First-principles data

Crystal; Symmetry; System; Theory; Remark; Smallest-magnitude principal value of the ¹¹B hyperfine tensor [MHz]; Intermediate-magnitude principal value of the ¹¹B hyperfine tensor [MHz]; ¹¹B hyperfine tensor eigenvalue of largest magnitude [MHz]; Part of the ¹¹B hyperfine constant a_iso due to core-electron spin polarization [MHz]
BN; F-43m; Be on B's site next to Be on B's site, charge -1, spin 1/2, about C2v symmetry, nucleus: B with 4 N at 1.49 to 1.58 Å, 1.49 Å from the atom with the most spin, mean of 2 alike; hybrid DFT (HSE06); in a test radical the isotropic part was over 25% off the all-electron value; -12.9; -17.4; -18.8; 1.77